Calculated properties

r2SCAN on HSE06 geometries predicts that a vacancy–vacancy defect pair (v_N–v_Ga) in wurtzite GaN in P6_3mc, hexagonal (charge +1, spin 1/2, about C1 symmetry, nucleus: Ga with 4 N at 1.93 to 1.96 Å, 1.93 Å from the atom with the most spin) has a nuclear quadrupole coupling constant (NQCC) of gallium-69 of 13.8 MHz and a spin density integrated over the atom's Voronoi cell of -0.007 electrons.